| Crystal | Symmetry | System | Method | Remark | Result |
|---|---|---|---|---|---|
| ScAlO3 | I4/mcm | - | WC | doubtful | direction-averaged hole mass mh (harmonic mean) 1.086 m₀ |
| cubic perovskite TiBaO3 | - | +2% [111] uniaxial strain, lateral dimensions fixed | PBEsol | doubtful | direction-averaged hole mass mh (harmonic mean) 1.153 m₀ |
| θ-Al2O3 | C2/m | +1.6% (001) biaxial strain | LDA | - | direction-averaged hole mass mh (harmonic mean) 4.059 m₀ |
| tetragonal TaHf2ScO8 | I-4 | +1% (001) biaxial strain | PBE | doubtful | direction-averaged hole mass mh (harmonic mean) 1.797 m₀ |
| tetragonal CaLi2GeO4 | I-42m | -0.5% (001) biaxial strain | PBE | doubtful | direction-averaged hole mass mh (harmonic mean) 3.389 m₀ |
| orthorhombic In2Sc2YN5 | Immm | +1.6% (001) biaxial strain, out-of-plane dimension fixed | PBE | doubtful | direction-averaged hole mass mh (harmonic mean) 0.329 m₀ |
| Ge3Si7 | Cm | +2.4% uniaxial strain along [100] | GFN1-xTB (tight binding) | - | direction-averaged hole mass mh (harmonic mean) 0.241 m₀; E_strain 4.640 meV atom⁻¹; σ_uniaxial (tensile > 0) 2.708 GPa |
| rhombohedral Pt2CsTe3 | R-3m | - | BLYP | - | direction-averaged hole mass mh (harmonic mean) 0.655 m₀ |